First-principles data

At the PBEsol (partly with r²SCAN force constants) + T-matrix and Boltzmann transport level, calcium replacing indium (Ca_{In}) in InP (indium phosphide) (charge state -1, free-carrier scattering neglected, defect concentration 1 × 10²⁰ cm⁻³) (remark: the same calculation in r2SCAN missed its lab check on dopants that give free carriers; the defect's scattering is probably a little low) shows a lattice thermal conductivity κ_L at 300 K including only the force-constant perturbation of the defect of 19.1 W/(m·K).
At the DFT (r2SCAN) level, a Zn atom (bonded to 4 O; 2.43 Å from the defect) at an O vacancy holding one H (charge -1; as H on metal; the missing O was bonded to 2 In and 2 Zn; nearest metals Zn at 1.8 Å, In at 2.0 Å, In at 2.3 Å, Zn at 2.4 Å and Zn at 3.3 Å) in amorphous In-Zn oxide (In:Zn = 1:3) (remark: not checked against measurements; a learned potential made the glass; it may ionize in a larger cell; metals trap two of the electrons, and in HSE06 such forms are almost never as stable as charge +1; without the cell's charged background, about 0.2 eV higher per unit of positive charge; with the core hole its sign may differ) shows a Zn 1s binding energy shift in the initial-state approximation, relative to the Zn mean in the pristine film of 0.31 eV and a defect-induced initial-state shift in the Zn 1s binding energy of the same atom of 0.07 eV.
According to LAK on r²SCAN geometries, an In atom (neighbours O at 2.08, 2.09, 2.12, 2.14 and 2.19 Å; nearest metal Zn at 3.08 Å; 6.31 Å from the defect) at an O vacancy (charge +1; the missing O was bonded to 1 Ga and 2 Zn; nearest metals Ga at 1.8 Å, Zn at 1.9 Å, Zn at 2.2 Å, Zn at 3.2 Å and Zn at 3.5 Å) in underdense amorphous InGaZnO4 of density 5.53 g/cm³ (remark: a learned potential made the glass; this form is never the stable one in HSE06) has a s-channel spin population in the atom's projector augmented-wave sphere of 0.003 electrons, a n_p↑ − n_p↓ within the atomic PAW sphere of 0.003 electrons and a d spin density integrated over the atom's PAW sphere of 0.001 electrons.
According to DFT (r2SCAN), W substituting for In, with H added, near the a-HfO2/a-In3GaZn2O8 interface (at a depth of 3.0 Å in amorphous In3GaZn2O8 from interface 1) (remark: one site in one model; one charge is only metastable; the glass itself may hold the carrier; the same calculation in HSE06 missed its lab check) has a (+2/+1) charge transition level above the VBM of amorphous In3GaZn2O8 of 1.51 eV.